DFT results

* PdAu3Zn4 (Pmma): DFT-r2SCAN first-neighbor distance r(Au–Zn) 2.68 Å, first-neighbor distance r(Pd–Zn) 2.68 Å
* AgGaSn3 (C2/m): DFT-r2SCAN first-neighbor distance r(Ag–Ga) 2.67 Å, first-neighbor distance r(Ag–Sn) 2.87 Å, first-neighbor distance r(Ga–Sn) 2.88 Å